CoCr₂SnO₆ (R3, rhombohedral)
functional: PBEsol+DMFT
max. long-lived d moment (PM state): 2.928 μ_B
largest instantaneous d-shell magnetic moment: 3.060 μ_B